crystal	functional	energy relative to the initial configuration [eV]
Si: the Si(001) surface with 3 O and 3 H added, structure 6bb401	r2SCAN	-4.00